Computed values

Calculations on C13H6S12 (P-1, No. 2) with WC yield a harmonic average of the effective mass of holes over crystal directions of 1.336 m0.
Calculations on Hf2Ti4NiSb (Pm) with CHGNet 0.3.0 (machine-learned potential) yield an average volume per atom of 18 A^3/atom.
With LDA, we obtain for ordered NiPdGe0.5Si0.5 (P4/mmm, No. 123) (remark: doubtful: it includes the strain energy of another functional's geometry) a formation energy per atom of -0.4 eV atom⁻¹.
Calculations on ordered Na0.8Cs0.2H (R-3m, No. 166) with PBEsol (remark: doubtful) yield a harmonic average of the effective mass of holes over crystal directions of 1.337 m0.
With SOGGA, we obtain for hexagonal O3W (P6/mmm, No. 191) (applied [1-100]–[0001] shear of +1.12%) an E_strain of 0.364 meV/atom and a τ_shear of 0.667 GPa.
Calculations on RhPtAl2 (Fm-3m) (on the lattice of RhNiAl2) with LDA yield a mean density of states in a window of roughly ±0.2 eV centred on EF of 0.597 states/eV per atom and an average Fermi velocity of 5.028 10⁵ m/s.
Calculations on C5H5NO3S (P2_1/c, No. 14) (at p = 4 GPa) with PET-OMat-S+D3(BJ) (machine-learned potential) yield a min. optical phonon freq. at Γ (imag. as negative) of 49.71 cm⁻¹.
With PBEsol, we obtain for CrN2W (Cm, No. 8) ((001) in-plane biaxial strain of -0.75%) a longest N–neighbour distance in the first coordination sphere of 2.123 Å and a (001) out-of-plane strain of 0.485 %.
Calculations on ordered Sr5N2Se0.5S1.5 (P1, No. 1) (-3% equibiaxial strain in (010), other strain components zero) with HSE03 yield a conduction-band effective mass of 0.32 m0.
With vdW-DF-C09, we obtain for AuSr4Zn3 (Pmm2, No. 25) ((001) in-plane biaxial strain of -3%) an average volume per atom of 28 A^3/atom.
Calculations on MoRuSi (P-6m2, No. 187) (constrained to the MoRuGe lattice) with r2SCAN yield a calculated band gap of 0.0 eV.
With mBEEF, we obtain for Cl6InTi (R-3, No. 148) a mean density of states in a window of roughly ±0.2 eV centred on EF of 0.324 states/eV per atom.
Calculations on AsB3InPSb2 (I2_12_12_1, No. 24) with MACE-MPA-0 (machine-learned potential) yield a shear modulus (VRH average) of 34.45 GPa, a modulus of elasticity (Hill average) of 91.94 GPa, a VRH Poisson's ratio of 0.335, a Vickers hardness predicted by an empirical model of 5.202 GPa, a longitudinal sound speed in the polycrystalline material of 5.060 km/s and a polycrystalline shear wave velocity of 2.523 km/s.
With r2SCAN+D3(BJ), we obtain for C5H10N10S2 (P-1, No. 2) (remark: doubtful: two programs disagree under rVV10) a conduction-band effective mass of 2.85 m0.
Calculations on ordered TiTa0.5Nb0.5CuAl5 (I4/mmm, No. 139) with HSE06 yield a mean density of states in a window of roughly ±0.4 eV centred on EF of 0.465 states/eV per atom, a shear modulus (VRH average) of 75.12 GPa, a modulus of elasticity (Hill average) of 186.6 GPa, an elastic stiffness constant C11 of 299.4 GPa, an elastic stiffness constant C12 of 27.19 GPa and an elastic stiffness constant C13 of 54.64 GPa.
Calculations on Hf4In5Pt2 (P2/m, No. 10) ((001) in-plane biaxial strain of -2.25%) with r2SCAN yield a mean density of states in a window of roughly ±0.4 eV centred on EF of 0.492 states/eV per atom, an E_strain of 10.34 meV/atom and an average in-plane stress (σxx + σyy)/2 (tensile > 0) of -3.213 GPa.